Computed values

compound	symmetry	functional	DOS within ~0.4 eV of EF [states/eV per atom]	spin polarization P close to the Fermi level [%]	highest spin moment of any atom [μ_B]
Mn2Pt10AsP	I4/mmm	HISS	0.308	1.15	4.504